Simulation summary

According to r2SCAN+rVV10 with HSE06 band edges, Pt(Sn) in α-SnO in P4/nmm (remark: a further charge may be stable; this method missed its lab check) has a stable dopant charge state q (the only one) of 0.00 e.